Simulation summary

Q: What does PBEsol give for cinnabar-type CdTe ((10-10) in-plane biaxial strain of -1.2%)?
A: The strain energy is 1.978 meV per atom and the ⟨σ_∥⟩ (tension positive) is -0.881 GPa.

Q: What does MACE-MPA-0 (machine-learned potential) give for In4Bi [P-3m1] (-0.8% uniaxial strain along [1-100])?
A: The strain energy is 0.054 meV per atom and the uniaxial stress (tension positive) is -0.084 GPa.